Computed values

| formula | space group | case | method | remark | E_surf [J m-2] |
|---|---|---|---|---|---|
| CuZn3Ga | Cmcm | (010) surface, 17.2 Å film | optPBE-vdW | doubtful: it includes the strain energy of another functional's geometry | 0.91 |
| B1 uranium antimonide | - | (001) surface, 12.2 Å film | r²SCAN | doubtful: the run may have ended in a false, metastable or unconverged electronic or spin state | 0.92 |